DFT results

## SnSi3Ge4 in P3m1
PET-MAD-S 1.6 (machine-learned potential) results
formation energy: 0.06 eV atom⁻¹